First-principles data

According to r²SCAN+rVV10, SiMe3(NHSiMe3) adsorbed on bare TiN(111), ending in Ti (coverage 0.68 per nm², intact) (remark: the slab's magnetism is unchecked; the slab's magnetism is probably much exaggerated; at best metastable, as a reacted form is lower in r2SCAN+rVV10) has a shortest bond from adsorbate C to surface Ti of 2.53 Å, a shortest bond from adsorbate N to surface Ti of 2.43 Å, a shortest bond from adsorbate H to surface Ti of 2.14 Å, a largest change in Si-N bond length on adsorption of 0.059 Å, a largest change in C-H bond length on adsorption of 0.032 Å and a largest change in N-H bond length on adsorption of 0.021 Å.
According to G0W0@ωB97X-D3(BJ)//ωB97X-D3(BJ), gaseous Rh(dmae) (name: (2-dimethylaminoethoxo)rhodium) (remark: not checked against measurements; a ground state's spin is unsure; spin-contaminated) has a binding energy of occupied level 13 (counted from the highest, with levels of like energy grouped) of 15.0 eV, a binding energy of occupied level 14 (counted from the highest, with levels of like energy grouped) of 16.1 eV, a binding energy of occupied level 15 (counted from the highest, with levels of like energy grouped) of 16.8 eV, a binding energy of occupied level 16 (counted from the highest, with levels of like energy grouped) of 19.2 eV, a binding energy of occupied level 17 (counted from the highest, with levels of like energy grouped) of 21.0 eV and a binding energy of occupied level 18 (counted from the highest, with levels of like energy grouped) of 23.5 eV.
According to r²SCAN with half a core hole, an O atom (neighbours In at 2.08 Å (which has 5 O), In at 2.20 Å (6 O), In at 2.29 Å (5 O), In at 2.45 Å (6 O); 2.32 Å from the defect) at an O vacancy (charge +2; the missing O was bonded to 4 In; nearest metals In at 2.5 Å, In at 2.5 Å, In at 2.5 Å, In at 2.7 Å and In at 3.5 Å) in amorphous In$_{2}$O$_{3}$ (a-In$_{2}$O$_{3}$) (1 eV broadening applied, energy calibrant: measured ZnO peak) (remark: such values missed their lab check; a learned potential made the glass) has an onset of the O K-edge absorption (where the cross-section reaches 0.25 Mb) of 530.40 eV, a centroid of the O K-edge absorption (over 528 to 548 eV) of 538.04 eV, a peak energy of the O K-edge absorption (1st of 3 peaks) of 533.3 eV, a peak energy of the O K-edge absorption (2nd of 3 peaks) of 539.4 eV and a peak energy of the O K-edge absorption (3rd of 3 peaks) of 545.2 eV.
At the rev-vdW-DF2 level, the band of the antisymmetric C-H stretch of CH2 bonded to C and N (mixed with the C-H stretch of CH3 bonded to N; one mode per cell) at the reacting site before the step N-Hf(NH2)(NEtMe)2* + NH3 → N-Hf(NH2)2(NEtMe)* + HNEtMe (earlier: Hf(NEtMe)4 binds at N-H and loses NEtMe as HNEtMe, then NH3 replaces the grafted group's NEtMe with NH2, releasing HNEtMe) on β-Si$_{3}$N$_{4}$(0001) (NH$_{2}$: 6.0 nm⁻², NH: 6.0 nm⁻²) (A$_{cell}$ = 1.5 nm²) (remark: such values missed their lab check in r2SCAN+rVV10) shows a harmonic wavenumber of 2814 cm-1.
At the HSE06-D3//r²SCAN+rVV10 level, XeF$_{2}$ adsorbed on Si(111) with monolayer CH$_{3}$ termination of the top Si atoms (coverage 0.87 per nm², reacted: split into Xe (unbound), CH3F (with CH3 from the surface, unbound) and F (on Si), 2 Xe-F bonds opened) (remark: not checked against measurements; other products may be lower) shows a reactive adsorption energy from the gas (negative if exothermic) of -4.84 eV.
At the r²SCAN + T-matrix and Boltzmann transport level, interstitial Fe in alpha-Al2O3 (space group R-3c) (charge +1, 3 unpaired electrons, no free-carrier scattering, 1e20 defects/cm³, averaged over directions) (remark: this method missed its lab check on dopants that give free carriers; the defect's scattering is probably a little low; leaves out scattering by the defect's spin or reorientation) shows a lattice thermal conductivity at 300 K (with only the defect's force-constant change, as if it had no mass) of 29.3 W/(m K).
At the harmonic transition-state theory on r²SCAN+rVV10//rev-vdW-DF2 level, the elementary step WCl$_{6}$* → WCl$_{5}$* + Cl* on the Si termination of tetragonal WSi$_{2}$(112) at 18.5 nm⁻² W precoverage (lateral cell area: 1.24 nm²) (remark: the same calculation in rev-vdW-DF2 missed its lab check on clean surfaces' barriers; an adsorbed state may be short-lived; it may split as it lands; the layer is metastable; only an estimate, as no saddle converged) shows a log10 of the forward rate constant in s⁻¹ (200 °C) of 11.5, a log10 of the forward rate constant in s⁻¹ (300 °C) of 11.7, a log10 of the forward rate constant in s⁻¹ (400 °C) of 11.8 and a log10 of the backward rate constant in s⁻¹ (300 °C, per site at unit coverages) of -31.0.
At the ωB97X-D3(BJ) level, gaseous WOCl4(py)⁺ (doublet, cation of: tetrachlorooxo(pyridine)tungsten) shows a zero-point energy of 2.766 eV.
According to RPBE on rescaled r²SCAN geometries, a free-standing (112) nanofilm (thickness 0.68 nm) of niobium monoarsenide (NbAs) (space group I4$_{1}$md) (6 atomic layers thick, different top and bottom surfaces, ordered adsorption of H (3.2 atoms/nm²) on the Nb-terminated top only, conduction along [11-1] at 300 K) (remark: not checked against measurements; functionals differ widely on its moments; very sensitive to the Fermi level) has a ballistic conductance per width (Fermi level shifted by -0.2 eV) of 1.63 G₀/nm, a ballistic conductance per width (Fermi level shifted by -0.1 eV) of 1.34 G₀/nm, a ballistic conductance per width (Fermi level shifted by +0.1 eV) of 1.67 G₀/nm and a ballistic conductance per width (Fermi level shifted by +0.2 eV) of 2.54 G₀/nm.
According to PBEsol, the band of the bend of OH bonded to Hf (one mode per cell) at the reacting site before the step O-H* + Si(nPr)Cl3 → O-Si(nPr)Cl2* + HCl on hydroxylated m-HfO$_{2}$(-111) surface (OH coverage: 2.3 nm⁻² terminal, 2.3 nm⁻² bridging) (A$_{cell}$ = 1.3 nm²) (remark: such values missed their lab check in r2SCAN+rVV10) has a harmonic wavenumber of 689 cm-1.
According to LAK ΔSCF on r²SCAN geometries, an O atom (neighbours Zn at 2.04 Å (which has 3 O), In at 2.10 Å (6 O), In at 2.15 Å (5 O); 2.36 Å from the defect) at an O vacancy with one H 2.2 Å away (charge -1; as H on metal; the missing O was bonded to 2 In and 1 Zn; the metals nearest to the vacant site are Zn at 1.7 Å, In at 1.7 Å, In at 1.9 Å, Zn at 3.1 Å and Zn at 3.5 Å) in amorphous indium zinc oxide with an atomic In:Zn ratio of 1:1 (remark: not checked against measurements; a learned potential made the glass; it may ionize in a larger cell; metals trap two of the electrons, and in HSE06 such forms are almost never as stable as charge +1; without the cell's charged background, about 0.2 eV higher per unit of positive charge) has a core-level O 1s binding-energy shift (relative to its element's mean in the defect-free film) of -0.60 eV.
At the HSE06 ΔSCF on r²SCAN+rVV10 geometries level, an O atom (in C2HF3O2; bonded to H and C; donating an H bond to O) of reacted CF3COOH (turned into C3H4F3O2 (with CH3 from the slab, on Si)) on amorphous SiO2 with 2.1 OSiMe3 and 2.1 OH per nm² (coverage 0.69 per nm²) (remark: its lab check passed, but had no case like this; one small patch, and a learned potential made the glass; the surface is metastable, as it has a lower form; other products may be lower) shows a core-level O 1s binding energy (from the vacuum level of the adsorbate-free surface, calibrated to one measured line) of 537.95 eV and a core-level O 1s binding-energy shift (relative to the substrate's own line) of 0.41 eV.
According to r²SCAN+rVV10 with HSE06 band edges, a Ga$_{\mathrm{Ge}}$ center in ordered GeSe$_{0.75}$S$_{0.25}$ (space group P-1) (ordered alloy, Wyckoff position 2i with 1 S and 2 Se neighbors at an average distance of 2.53 Å) (remark: this method missed its lab check) has a highest stable charge of 1 e and a lowest stable charge of -1 e.
At the rev-vdW-DF2 level, H diffusion along the coincidence interface of Ir(111) with two sheets of graphene (commensurate 13:16 surface cells, θ = 13.9°, ε(graphene) = -0.5%, -0.5%) (remark: the same calculation in r2SCAN missed its lab check; an idealized interface) shows a segregation energy from its most stable site in bulk Ir (negative if bound) of -1.38 eV.
At the optB88-vdW//rev-vdW-DF2 level, the reaction 2 MoOCl4(g) + 2/3 Si3H8(g) → MoSi2(s) + MoO2Cl2(g) + 3 Cl2(g) + 8/3 H2(g) (remark: this method missed its lab check, putting depositions too far uphill) shows an electronic reaction energy of 4.98 eV, a reaction free energy with each gas at 1 bar (200 °C) of 2.69 eV, a reaction free energy with each gas at 1 bar (300 °C) of 2.26 eV and a reaction free energy with each gas at 1 bar (400 °C) of 1.82 eV.
At the rev-vdW-DF2//r²SCAN+rVV10 level, the reaction Ga(acnac)* + 2 F* → Ga vacancy + GaF2(acnac)(g) (acnac = 4-iminopent-2-en-2-olate) at a top Ga atom (originally bonded to 5 F) on GaF$_{3}$(01-12) (5-fold-coordinated site) (A = 2.01 nm² per surface cell) (remark: not checked against measurements) shows a desorption energy of the etch product of 3.91 eV.